First-principles data

Calculations on the reaction O-H* + HfCp(OMe)3 → O-Hf(C5H5)(OMe)2* + MeOH (HfCp(OMe)3 = (cyclopentadienyl)trimethoxohafnium) on wurtzite CoO(0001) with 5.7 bridging OH per nm² (a model of native cobalt oxide) (simulation cell cross-section 1.40 nm²) with HSE06-D3(BJ)//r²SCAN+rVV10 (remark: r2SCAN+rVV10 missed its lab check on barriers; includes a rearrangement of the surface) yield an activation barrier from the adsorbed state of 0.35 eV.

Calculations on AlMe3 adsorbed on fluorinated wurtzite ZnO(10-10), with 11.9 F per nm² (molecular adsorption, coverage 0.75 nm⁻²) with RPA@PBEsol//r²SCAN+rVV10 (remark: not checked against measurements; counts from the monomer, though the vapour can be largely dimers; the surface is metastable, as it has a lower form; a bond of the surface opens) yield an adsorption energy, defined as E(adsorbate/surface) − E(surface) − E(free adsorbate) of -1.28 eV.

Calculations on Pd2Mg (space group Pnma) (r2SCAN cell and atomic positions, with c > a > b) with LAK + Boltzmann transport with a constant mean free path (remark: the same calculation in r2SCAN missed its lab check; so anisotropic that a polycrystal's value can lie far from the mean) yield a low-field ordinary Hall constant at 295 K for a field applied along the a direction (positive if hole-like) of -5.28 ×10⁻¹⁰ m³/C, a 295 K ordinary Hall coeff. (low field, B along b, − for electrons, + for holes) of -2.11 ×10⁻¹⁰ m³/C, a low-field ordinary Hall coefficient RH at 295 K for B ∥ c of -2.13 ×10⁻¹⁰ m³/C and a low-field ordinary Hall constant at 295 K, averaged over field directions (positive if hole-like) of -3.17 ×10⁻¹⁰ m³/C.

With PBEsol ΔSCF on r²SCAN+rVV10 geometries, we obtain for a C atom (in C9H24HfN3; bonded to 3 H and N; one of 3 alike) of the adsorbed product of the step O-H* + Hf(NEtMe)4 → O-Hf(NEtMe)3* + HNEtMe on OH-terminated m-HfO2(001) (7.6 bridging OH nm⁻²) (adsorption density 0.95 nm⁻²) (remark: its lab check passed, but had no case like this; the product may have lower forms) a C 1s core ionization energy (relative to the vacuum level of the surface with no adsorbate, calibrated using one experimental peak) of 290.03 eV.